Simulation summary

Al₄N₂AsSb [P3m1, No. 156], at 15 GPa by PBEsol => ΔV/V -11.72 %
LiMgLa2Ru2Si4 [C222] by r²SCAN+SOC => computed band-gap energy 0.0 eV